| Formula | Symmetry | System | Functional | Remark | Average electron effective mass [m_0] | lab value |
|---|---|---|---|---|---|---|
| MgScGaO4 | No. 160 | - | LDA | - | 0.41 | - |
| Pb3Zr2O7 | No. 139 | - | r²SCAN | - | 0.43 | - |
| Ga3AlN4 | No. 8 | - | r²SCAN | - | 0.22 | - |
| Mo2SSeTe2 | No. 8 | strained +4.5% in shear between [100] and [010] | rVV10 | - | 0.74 | - |
| ScBN2 | No. 156 | with the lattice vectors of AlBN2 | r²SCAN | - | 1.86 | - |
| Cd5S4Se | Cm | +3% biaxial strain in the (010) plane, other dimensions held | r²SCAN | - | 0.13 | - |
| RbBSe3 | No. 14 | - | r2SCAN+D3(BJ) | - | 1.03 | - |
| TaVO5 | No. 11 | +2.4% isotropic strain within the (001) plane | GGA-PBEsol | - | 2.73 | - |
| ScLuAl2O6 | No. 164 | - | GGA-PBE | - | 0.40 | - |
| β-tridymite silicon dioxide | - | - | GGA-PBE | - | 0.57 | SiO2 (amorphous): electron mass = 0.5 m_e (film, tunnelling effective mass, thermally grown thin oxide, Fowler-Nordheim tunnelling) |
| Al5InTe3Se3 | - | two-dimensional (2D) nanosheet, +1% equibiaxial in-plane strain | r²SCAN | - | 0.31 | - |
| Al4P3As | No. 121 | - | GGA-PBEsol | - | 0.30 | - |
| VCoSi | No. 216 | - | AM05 | - | 0.35 | - |
| Hf3Si5C8 | No. 81 | - | LDA | - | 0.47 | - |
| RbCdGeAs2 | P-1 | -3.6% uniaxial strain along [100] | GGA-PBE | - | 0.38 | - |
| n = 2 Ruddlesden–Popper Sr3Ti2O7 | - | uniaxial strain ε = -2.4% along [110] | LAK | - | 0.68 | - |
| hafnium germanate (HfGeO4) | No. 115 | - | GGA-PBE | - | 0.24 | - |
| Li2Cu2SnS4 | No. 121 | - | GGA-PBE | - | 0.13 | - |
| PbSiN2 | P3m1 | - | PBE+D3(BJ) | doubtful | 0.58 | - |
| Sn2SSe3 | - | two-dimensional (2D) nanosheet | GGA-PBE | doubtful | 0.34 | - |
| KScO2 | No. 141 | - | vdW-DF | - | 0.96 | - |
| Ga4Se3S | P3m1 | - | PBEsol+D3 | - | 0.16 | - |
| Cs2NaBiF6 | Fm-3m | on the lattice of Cs2CuBiF6 | PBEsol+D3(BJ) | - | 1.34 | - |
| CuAlTi2O6 | No. 146 | - | GGA-PBE | doubtful | 3.23 | - |